PBEsol on HSE06 geometries gives a complex of a substitutional B dopant and a Cr interstitial defect in diamond cubic silicon (charge 0, spin 5/2, about C3v symmetry, nucleus: Si with 4 Si at 2.35 to 2.36 Å, 4.61 Å from the atom with the most spin, mean of 3 alike) (remark: the isotropic part lacks core polarization) an A_iso(²⁹Si) of -4.49 MHz and a ²⁹Si dipolar hyperfine coupling T (A∥ = a_iso + 2T) of -0.20 MHz.
HSE predicts that a C vacancy in 4H-silicon carbide (4H polytype, charge +1, spin 1/2, on the quasi-cubic site of C, about Cs symmetry, nucleus: Si with 4 C at 1.88 to 1.89 Å, 5.1 Å from the atom with the most spin) (remark: the isotropic part lacks core polarization) has an A_iso(²⁹Si) of -14.1 MHz and a ²⁹Si dipolar hyperfine coupling T (A∥ = a_iso + 2T) of -1.01 MHz.
PBEsol on HSE06 geometries predicts that interstitial Au in beta-Si3N4 (P63/m) (charge 0, spin 1/2, about C3h symmetry, nucleus: Si with 4 N at 1.72 to 1.75 Å, 3.09 Å from the atom with the most spin, mean of 6 alike) (remark: the isotropic part lacks core polarization) has an A_iso(²⁹Si) of -1.28 MHz and a ²⁹Si dipolar hyperfine coupling T (A∥ = a_iso + 2T) of -0.62 MHz.
PBEsol on HSE06 geometries gives C on Si's site next to interstitial O in alpha-quartz SiO2 (P3221) (charge -1, spin 1/2, about C1 symmetry, nucleus: Si with 5 O at 1.64 to 1.84 Å, 1.64 Å from the atom with the most spin) (remark: this charge is never the stable one; the isotropic part lacks core polarization) an A_iso(²⁹Si) of 44.1 MHz and a ²⁹Si dipolar hyperfine coupling T (A∥ = a_iso + 2T) of -0.94 MHz.
r²SCAN on HSE06 geometries predicts that a nitrogen–silicon divacancy in sinoite (disilicon dinitride oxide) (charge +1, spin 1, about C1 symmetry, nucleus: Si with 1 O at 1.62 Å and 3 N at 1.72 to 1.74 Å, 1.72 Å from the atom with the most spin, mean of 2 alike) (remark: the isotropic part lacks core polarization) has an A_iso(²⁹Si) of 16.5 MHz and a ²⁹Si dipolar hyperfine coupling T (A∥ = a_iso + 2T) of -0.27 MHz.
PBEsol on HSE06 geometries gives interstitial Fe in zinc-blende SiGe (F-43m) (an ordered alloy, charge +1, spin 3/2, about C3v symmetry, nucleus: Si with 4 Ge at 2.40 Å, 4.58 Å from the atom with the most spin, mean of 6 alike) (remark: the isotropic part lacks core polarization) an A_iso(²⁹Si) of -1.74 MHz and a ²⁹Si dipolar hyperfine coupling T (A∥ = a_iso + 2T) of -0.37 MHz.